{"compound": "CaTaB4", "space_group": "P6/mmm", "method": "r2SCAN", "plasma frequency ωp [eV]": 4.57, "√⟨v_F²⟩ [×10⁵ m/s]": 5.20, "figure of merit ρ0λ [×10⁻¹⁶ Ω m²]": 13.3, "min. plasma freq. [eV]": 3.38, "plasma frequency along the direction where it is highest [eV]": 5.07, "product of resistivity and electron mean free path along the most favourable axis [×10⁻¹⁶ Ω m²]": 11.3}